formula	case	theory	remark	result
clean TiN(100)	H2 adsorbed on a full inhibitor layer of 1,2,4-triazole (bound by triazole → C2H2N3* + ½ H2; 5.6 per nm²), 1.78 nm² surface unit cell, gas-phase pressure of 10 Pa	transition-state theory on rev-vdW-DF2//r2SCAN+rVV10	r2SCAN+rVV10 missed its lab check on layers' densities and losses	log10 θeq of the intact molecule at 250 °C, neglecting reactions -7.8
bare Cu(111)	reaction [C8H18O3P]* + Ru(tmm)(CO)3 → [C8H18O3P]Ru(tmm)(CO)2* + CO (Ru(tmm)(CO)3 = tricarbonyl(trimethylenemethane)ruthenium) at a full inhibitor layer of octylphosphonic acid (bound by OctPO3H2 → PC8H18O3* + ½ H2; 5.4 per nm²), less one molecule per cell,, 1.48 nm² cell, gas at 10 Pa	transition-state theory on optB88-vdW//r2SCAN+rVV10	not checked against measurements; from a constrained structure, not a true saddle; its electronic state is in doubt; the final products' energy is unknown; the reference layer relaxed to a lower form; with estimated vibrations	log₁₀ of the net reaction rate per surface site (s⁻¹) at 150 °C, side reactions ignored -44.4; log₁₀ of the net reaction rate per surface site (s⁻¹) at 250 °C, side reactions ignored -36.1; log₁₀ of the net reaction rate per surface site (s⁻¹) at 350 °C, side reactions ignored -30.5
amorphous SiO₂ with 4.1 OH/nm²	reaction O-[C3H9Si]* + TiI4 → O-TiI3* + [C3H9Si]I at a full inhibitor layer of (dimethylamino)trimethylsilane (bound by SiMe3(NMe2) + H* → SiC3H9* + C2H7N; 2.8 per nm²), less one molecule per cell,, 1.45 nm² surface unit cell, gas-phase pressure of 10 Pa	transition-state theory on ωB97M-V//r2SCAN+rVV10	not checked against measurements; one patch of a glass that a learned potential made; the slab has a lower form; with estimated vibrations	log₁₀ of the net reaction rate per surface site (s⁻¹) at 250 °C, side reactions ignored -12.8; log₁₀ of the net reaction rate per surface site (s⁻¹) at 400 °C, side reactions ignored -10.1; log₁₀ of the net reaction rate per surface site (s⁻¹) at 550 °C, side reactions ignored -8.4
pristine Mo(110)	Mo(CO)6 adsorbed on a full inhibitor layer of HCOOH (bound by HCOOH → CHO2* + ½ H2; 7.2 per nm²), less one molecule per cell,, surface cell area 1.54 nm²	transition-state theory on rev-vdW-DF2//r2SCAN+rVV10	not checked against measurements; with estimated vibrations	lg(k_des/s⁻¹), molecular desorption, T = 150 °C 11.4
pristine W(110)	reaction Hf(NMe2)4 → C8H23HfN4* + H* (by C-H scission; Hf(NMe2)4 = tetrakis(dimethylamido)hafnium) at a full inhibitor layer of pentanenitrile (bound by BuCN → C5H8N* + ½ H2; 2.7 per nm²), surface cell area 1.48 nm²	r2SCAN+rVV10	not checked against measurements	energy of the transition state with respect to the separated reactants 0.22 eV; transition-state energy relative to the adsorbed state 1.13 eV; transition-state destabilization by the inhibitor (positive if raised), inhibited minus uninhibited surface at their respective best sites 3.83 eV
amorphous HfO₂ with 6.7 OH/nm²	reaction [C8H17O3P]H* + HfCp(NMe2)3 → [C8H17O3P]Hf(C5H5)(NMe2)2* + HNMe2 (HfCp(NMe2)3 = (cyclopentadienyl)tris(dimethylamido)hafnium) at a full inhibitor layer of octylphosphonic acid (bound by OctPO3H2 + OH* → PC8H17O3* + H* + H2O; 5.0 per nm²), less one molecule per cell,, 1.19 nm² surface unit cell, gas-phase pressure of 10 Pa	transition-state theory on rev-vdW-DF2//r2SCAN+rVV10	not checked against measurements; from a constrained structure, not a true saddle; one patch of a glass that a learned potential made; the reference layer relaxed to a lower form; with estimated vibrations	Arrhenius activation energy at 250 °C, relative to the adsorbed state 5.25 eV; log10 of the rate constant from the adsorbed state in s⁻¹ at 250 °C -42.5; log10 of the fraction of impinging molecules that react at 250 °C -55.7
pristine Ru(0001)	tetrakis(dimethylamido)hafnium adsorbed on a full inhibitor layer of pentanenitrile (bound by BuCN → C5H8N* + ½ H2; 2.5 per nm²), surface cell area 1.57 nm²	transition-state theory on r2SCAN+rVV10	not checked against measurements; with estimated vibrations	Arrhenius Ea for molecular desorption at 250 °C 0.76 eV; log10 of the desorption prefactor of the molecularly adsorbed species in s⁻¹ at 250 °C 19.1; lg(k_des/s⁻¹), molecular desorption, T = 150 °C 10.1; lg(k_des/s⁻¹), molecular desorption, T = 250 °C 11.8; lg(k_des/s⁻¹), molecular desorption, T = 350 °C 13.0
amorphous WO₃, OH coverage 4.1 nm⁻² (native WOx model)	reaction Ru(chd)(CO)3 → Ru(chd)(CO)2* + CO (Ru(chd)(CO)3 = tricarbonyl(1,3-cyclohexadiene)ruthenium), surface cell area 1.46 nm²	HSE06-D3(BJ)//r2SCAN+rVV10	r2SCAN+rVV10 missed its lab check on barriers; a lower path may exist; one patch of a glass that a learned potential made	transition-state energy relative to the adsorbed state 1.87 eV; energy of the transition state with respect to the separated reactants 0.92 eV